Simulation summary

C2H4N4 (P21/c) was studied in HSEsol, where its mean electron mass equals 0.97 m_e.
Mn1 Pb2 (I4/mcm) was studied in PBEsol (remark: not the ground state), where its density equals 11.60 g/cm³, its mean distance to the nearest neighbour equals 2.890 Å, its lattice constant a equals 6.935 Å, its lattice constant c equals 5.586 Å and its mean distance from the Pb site to its 15 nearest neighbours equals 3.374 Å.
Within LDA, dhcp aluminum (P63/mmc) (ε_biax = +2.25% in the (0001) plane, all other strains zero) is found to have a calculated band gap of 0.0 eV. In experiments on unstrained Al (phase not stated), the band gap is 0 eV (a metal, no gap).
Within r2SCAN, Pb7 Si1 Sn2 (Cm) is found to have a density of 7.503 g/cm³, a mean distance to the nearest neighbour of 2.851 Å, a lattice constant a of 24.74 Å, a lattice constant b of 4.735 Å, a lattice constant c of 6.736 Å and a β of the conventional cell of 105.7 °.